First-principles data

Crystal  Case  Method  Remark  Result
gallium-doped wurtzite Al0.75Sc0.25N (8.33% of cation sites)  (0001) film, εxx = εyy = +2%, single SQS cell (Al32Sc12Ga4N48), single ferroelectric domain  PBEsol  not checked against measurements  33 component of the piezoelectric stress tensor e 2.91 C/m2; 31 component of the piezoelectric stress tensor e -0.66 C/m2; 15 component of the piezoelectric stress tensor e -0.16 C/m2; substrate-clamped piezoelectric coefficient (e31,f) -2.62 C/m2
wurtzite ZnO with Be on 41.7% of the cation sites  stress-free, one quasi-random Zn28Be20O48 cell, single domain  PBEsol  not checked against measurements  33 component of the piezoelectric stress tensor e 0.82 C/m2; 31 component of the piezoelectric stress tensor e -0.52 C/m2; 15 component of the piezoelectric stress tensor e -0.35 C/m2; substrate-clamped piezoelectric coefficient (e31,f) -0.86 C/m2
polar orthorhombic ZrO2 (space group Pca2_1) with 12.5% of the cations replaced by In and 12.5% by Nb  zero stress, single Zr24In4Nb4O64 SQS, single domain, axis 1 ∥ long axis, axis 3 ∥ P (fluorite reference)  HSE06  not checked against measurements  33 component of the piezoelectric stress tensor e -2.01 C/m2; 31 component of the piezoelectric stress tensor e -3.79 C/m2; 32 component of the piezoelectric stress tensor e -2.35 C/m2; 15 component of the piezoelectric stress tensor e -0.58 C/m2; 24 component of the piezoelectric stress tensor e 0.56 C/m2
wurtzite GaN with Sb on 25% of the cation sites  stress-free, one quasi-random Ga36Sb12N48 cell, single domain  LDA  not checked against measurements; the gap is narrow, which makes responses unsure; functionals disagree widely  33 component of the piezoelectric stress tensor e -0.36 C/m2
Pca2₁ HfO2 with 18.8% Sm on cation sites, compensated by vacancies on 4.69% of O sites  zero stress, single Hf26Sm6O61 SQS, single domain, axis 1 ∥ long axis, axis 3 ∥ P (fluorite reference)  r2SCAN  not checked against measurements; the polar phase is strongly distorted  33 component of the piezoelectric stress tensor e -0.54 C/m2; 31 component of the piezoelectric stress tensor e -0.50 C/m2; 32 component of the piezoelectric stress tensor e -0.47 C/m2; 15 component of the piezoelectric stress tensor e 0.14 C/m2; 24 component of the piezoelectric stress tensor e 0.57 C/m2
magnesium-doped wurtzite ZnO (75% of cation sites)  zero pressure, one Mg36Zn12O48 SQS, single-domain state  HSE06  not checked against measurements  33 component of the piezoelectric stress tensor e 1.60 C/m2; 31 component of the piezoelectric stress tensor e -0.63 C/m2; 15 component of the piezoelectric stress tensor e -0.40 C/m2; substrate-clamped piezoelectric coefficient (e31,f) -1.59 C/m2
lanthanum-doped wurtzite GaN (25% of cation sites)  zero pressure, one Ga36La12N48 SQS, single-domain state  HSE06  not checked against measurements  33 component of the piezoelectric stress tensor e 0.97 C/m2; 31 component of the piezoelectric stress tensor e -0.66 C/m2; 15 component of the piezoelectric stress tensor e -0.48 C/m2; substrate-clamped piezoelectric coefficient (e31,f) -1.05 C/m2
polar orthorhombic (Pca21) Hf0.75Zr0.25O2 with La on 12.5% of the cation sites and compensating vacancies on 3.12% of the O sites  stress-free, one quasi-random Hf21Zr7La4O62 cell, single domain, axis 1 the long one and 3 along the polarization as counted from fluorite  r2SCAN  not checked against measurements; functionals disagree widely  33 component of the piezoelectric stress tensor e 0.80 C/m2